Simulation summary

Within transition-state theory on rev-vdW-DF2//r²SCAN+rVV10, the reaction C4H10O3P* + H* → C4H10 + HO3P* at a full inhibitor layer of butylphosphonic acid (bound by BuPO3H2 + OH* → PC4H10O3* + H2O; 3.3 per nm²) on amorphous HfO2 with 6.7 OH per nm² (1.19 nm² cell) (remark: r2SCAN+rVV10 missed its lab check on layers' densities and losses; one patch of a glass that a learned potential made; other bonds change too; with estimated vibrations) is found to have a log10 of the rate constant of the forward reaction in s⁻¹ (250 °C) of -17.3. Within transition-state theory on rev-vdW-DF2//r²SCAN+rVV10, the reaction CH3O3S* → CH3O2S* + O* at a full inhibitor layer of methanesulfonic acid (bound by MeSO3H → CH3SO3* + ½ H2; 5.7 per nm²) on bare Ru(0001) (1.57 nm² cell) (remark: r2SCAN+rVV10 missed its lab check on layers' densities and losses; with estimated vibrations) is found to have a log10 of the rate constant of the forward reaction in s⁻¹ (250 °C) of 1.4. Within transition-state theory on rev-vdW-DF2//r²SCAN+rVV10, the reaction C4H10N* → C4H9* + HN* at a full inhibitor layer of butylamine (bound by BuNH2 → C4H10N* + ½ H2; 6.1 per nm²) on clean (111) surface of copper (1.48 nm² surface unit cell) (remark: r2SCAN+rVV10 missed its lab check on layers' densities and losses; with estimated vibrations) is found to have a log10 of the rate constant of the forward reaction in s⁻¹ (250 °C) of -5.9. The reaction C4H11Si* + H* → C4H10 + H2Si* at a full inhibitor layer of butylsilane (bound by SiH3(nBu) + H* → SiC4H11* + H2; 2.7 per nm²) on amorphous Al2O3 with 7.2 OH per nm² (1.11 nm² cell) was studied in transition-state theory on rev-vdW-DF2//r²SCAN+rVV10 (remark: r2SCAN+rVV10 missed its lab check on layers' densities and losses; one patch of a glass that a learned potential made; the slab has a lower form; with estimated vibrations), where its log10 of the rate constant of the forward reaction in s⁻¹ (250 °C) equals -2.2.